Calculated properties

Formula  Symmetry  Functional  States at Fermi level with spin-orbit coupling [per eV per atom]
Pb2GeSbS5  Cmc21  r2SCAN+rVV10  0.12